Computed values

| compound | symmetry | functional | remark | ΔH_mix relative to TaO₂F (P42/mmc) and SbO₂F (P42/mmc) [meV per atom] |
|---|---|---|---|---|
| Ta₃SbO₈F₄ | Fmmm, #69 | DFT (PBEsol) | doubtful: the cell and its end members may not have kept one structure | -33.36 |